DFT results

Ge5Si2C (space group P3m1), +1.5% uniaxial strain along [11-20], other dimensions held | WC | calculated band gap: 0.00 eV